{"compound": "In2Ga2Se3Te", "space_group": "P3m1", "method": "PBE+D3(BJ)", "unit cell dimension a [angstrom]": 3.969, "unit-cell parameter c [angstrom]": 16.49}